compound	space group	theory	cell volume per atom [Å³/atom]
Sr3Pd4In4	I-43m	DFT-r2SCAN	25.5